* PtTeS on GeSe: r²SCAN+rVV10 (remark: unreliable, as it has next to no gap) binding energy 22.4 meV/Å², spacing 3.00 Å, interface dipole 0.642 eV